Calculated properties

Crystal  Space group  Method  Result
La4CuAu3  Pmm2  r2SCAN  unscreened Drude ħω_p 3.70 eV; smallest principal value of unscreened ħω_p 3.38 eV; lowest volume plasmon energy Ep 10.28 eV; plasmonic quality factor −ε1/ε2 at 633 nm 0.77; fraction of incident sunlight absorbed by an opaque specimen 38 %; visible transmittance T_vis at a film thickness of 10 nm 42 %
Tl2SrBr4  C2/m  r2SCAN+rVV10  effective mass of holes at an angle of 9° to [10−1] 1.2 m_0; mh* (∥ b) 1.8 m_0; effective mass of holes at an angle of 12° to [101] 4.9 m_0
ordered Zr0.5Ti1.5Ni  C2/m  r2SCAN  D(EF) 0.81 per eV per atom
Cr2Ni5Rh2  P-1  r2SCAN  Cr 3d projected DOS at the Fermi level (states/eV per Cr atom) 1.19; Ni 3d projected DOS at the Fermi level (states/eV per Ni atom) 1.12; Rh 4d projected DOS at the Fermi level (states/eV per Rh atom) 1.13
C18H12CuN6S4  P-1  r2SCAN+rVV10  net magnetic moment μ 0.0 μB/atom
A15 Nb3Pb  Pm-3n  r2SCAN  imaginary part of the dielectric constant due to interband transitions at 3 eV 20; imaginary part of the dielectric constant due to interband transitions at 5 eV 9.1
PdIn3Sn  C2/m  r2SCAN  N(EF) with SOC 0.40 per eV per atom
Mg6InSn2  Immm  r2SCAN  ⟨q_Bader⟩(Mg) 1.22 e; ⟨q_Bader⟩(In) -2.44 e; ⟨q_Bader⟩(Sn) -2.44 e